Simulation summary

* gas-phase formation of TiF3I and HI from TiF2I2 and HF by protonolysis: ωB97X-D3(BJ) Ti-I distance (reacting bond in the first reactant) 2.51 Å, Ti-I Mayer bond order (reacting bond in the first reactant) 1.25, Hirshfeld charge on the Ti in the first reactant 0.49 e, H-F distance (reacting bond in the second reactant) 0.93 Å, H-F Mayer bond order (reacting bond in the second reactant) 0.97
* wurtzite ZnO, Os atom occupying a Zn lattice site (OsZn), charge +3, spin 1/2, about Cs symmetry, nucleus: O with 4 Zn at 1.93 to 1.99 Å, 3.94 Å from the atom with the most spin, mean of 2 alike: HSE06 isotropic ¹⁷O hyperfine coupling a -2.96 MHz, axial ¹⁷O hyperfine coupling b (A∥ = a + 2b) -0.87 MHz, quadrupole coupling eQVzz/h of ¹⁷O -0.47 MHz, field-gradient asymmetry η 0.55, net spin on the atom (in its Voronoi cell) 0.004 electrons, net p spin on the atom (in its PAW sphere) 0.003 electrons
* SnF4(001) surface, reaction Sn* + 4 F* + 2 HBr(g) → Sn vacancy + SnF2Br2(g) + 2 HF(g) at a top Sn atom (originally bonded to 6 F), surface unit cell of 1.65 nm²: rev-vdW-DF2//r2SCAN+rVV10 (remark: r2SCAN+rVV10 missed its lab check on which materials etch) overall reaction energy per atom removed 2.11 eV
* Be in P63/mmc, in tension along [2-1-10], other stresses relaxed: RPBE true tensile stress (at 13.7% tensile strain) 20.7 GPa, true tensile stress (at 15% tensile strain) 20.5 GPa, true tensile stress (at 17.5% tensile strain) 2.07 GPa
* reaction Al(CH3)3* → Al(CH3)2* + CH3* on Al-terminated γ-TiAl(110) precovered with 8.8 CH3 per nm², 1.37 nm² surface supercell: rev-vdW-DF2 (remark: this method missed its lab check on clean surfaces' barriers; the layer has a lower arrangement that the search missed; the saddle has no imaginary mode on a rigid slab; the surface itself rearranges; the layer rearranges into a higher form than its reference, and a lower one may exist; the search may have missed a lower arrangement of the layer; may include a further rebuilding of the surface; the layer is metastable) energy of the transition state relative to the gas-phase reactant 1.44 eV
* CO2 adsorbed on fluorinated bixbyite In2O3(111), with 3.4 bridging F per nm², coverage 0.56 per nm², intact: RPBE-D3//r2SCAN+rVV10 (remark: not checked against measurements; a bond of the surface opens) adsorption energy (negative if bound) 0.22 eV
* a-In-Ga-Zn-O (In:Ga:Zn = 3:1:1) containing an O_i defect, site whose q = 0 optimized structure is a peroxide, cation distances 1.99 Å (Zn) and 2.18 Å (In) for one O, 2.15, 2.24 and 2.64 Å (all In) for the other, n-type limit with EF at the CBM, ½O2 reservoir: r2SCAN (remark: a learned potential made the glass; not checked against measurements, and a related check on crystals missed; one site in one model) formation energy (charge 0) 0.45 eV
* InP(110) surface carrying 10.9 adsorbed chlorine atoms per nm², with no adsorbates beforehand, surface unit cell of 1.47 nm²: RPBE//r2SCAN+rVV10 (remark: a rebuilt layer, which a real surface needn't reach; r2SCAN+rVV10 missed its lab check on level shifts) shift of the vacuum level from the unmodified surface (against the potential deep in the slab) 1.25 eV